Simulation summary

r2SCAN meta-GGA run on interstitial H in amorphous Ga-Sn-O with an Ga/Sn atomic ratio of 1/1 (remark: a learned potential made the glass; not checked against measurements; only 5 of 12 sites gave a value) finished: standard deviation among sites of the lowest single-hop barrier for hydrogen hopping from a metal to a hydroxyl, charge state -1 = 0.30 eV